DFT results

trigonal Li$_{2}$ZrN$_{2}$ (lithium zirconium nitride) [No. 164] by DFT-HSE06 -> lattice thermal conductivity along a at 300 K by the Boltzmann equation in HSE06 16.95 W/(m K), lattice thermal conductivity along b at 300 K by the Boltzmann equation in HSE06 16.95 W/(m K), lattice thermal conductivity along c at 300 K by the Boltzmann equation in HSE06 8.36 W/(m K), free path beyond which half of the heat is carried at 300 K by the Boltzmann equation in HSE06 36.1 nm, mean lattice thermal conductivity with one isotope of each element at 300 K by the Boltzmann equation in HSE06 14.48 W/(m K), share of the heat-carrying phonons' scattering that is by four-phonon collisions at 300 K by the Boltzmann equation in HSE06 6.3 %